Simulation summary

Y<sub>2</sub>AsN (P4/mmm) | LDA (VWN) (remark: doubtful: it includes the strain energy of another functional's geometry) | mixing enthalpy with respect to Fm-3m YN and Fm-3m YAs 468.1 meV per atom